Within LDA, Al substituting for Ni in Na2NiO2 (Immm) (under -0.5% of biaxial strain in the (100) plane (on the ordered crystal's own axes), 25% Al) is found to have a net spin magnetisation per cell of 0.974 μ_B and a maximum site-projected spin moment of 0.571 μ_B.

Within optB88-vdW, a substitutional mercury impurity at the aluminum site (site 1 of 2) in ordered Sc0.625Al0.375N (P2/m) (1/6 substitution) (remark: doubtful) is found to have a net spin magnetisation per cell of 0.000 μ_B and a maximum site-projected spin moment of 0.000 μ_B.

C substituting for O (site 1 of 5) in CaGe2O5 (P-1) (1 in 20) was studied in r2SCAN+D3(BJ), where its net spin magnetisation per cell equals 2 μ_B and its maximum site-projected spin moment equals 1.135 μ_B.

A neutral sulfur vacancy (site 3 of 3) in Hf2Zr2S3Se5 (P1) (periodic cell with 24 atoms) was studied in r2SCAN+D3(BJ) (remark: doubtful: the moment doesn't fit the electron count, so bands are partly filled on this k-mesh), where its net spin magnetisation per cell equals 1.701 μ_B and its maximum site-projected spin moment equals 0.336 μ_B.

Within PBEsol, N substituting for O (site 3 of 4) in CaZrTi2O7 (C2) (1 in 21) is found to have a net spin magnetisation per cell of 1 μ_B and a maximum site-projected spin moment of 0.609 μ_B.

As substituting for O (site 1 of 5) in Ba2TiSnO6 (Pmm2) (1 in 24) was studied in r2SCAN+rVV10, where its net spin magnetisation per cell equals 1 μ_B and its maximum site-projected spin moment equals 0.399 μ_B.

A substitutional sodium impurity at the niobium site in strontium aluminum niobate (Fm-3m) (1/4 substitution) was studied in PBEsol+SOC (remark: doubtful: the moment doesn't fit the electron count, so bands are partly filled on this k-mesh), where its net spin magnetisation per cell equals 3.07 μ_B, its maximum site-projected spin moment equals 0.268 μ_B and its maximum absolute site-resolved orbital moment m_orb equals 0.006 μ_B.

Within r2SCAN+D3(BJ), a substitutional phosphorus impurity at the tellurium site in Ag2HgGeS3Te (Cm) (1/4 substitution) (remark: doubtful: the moment doesn't fit the electron count, so bands are partly filled on this k-mesh) is found to have a net spin magnetisation per cell of 0.886 μ_B and a maximum site-projected spin moment of 0.186 μ_B.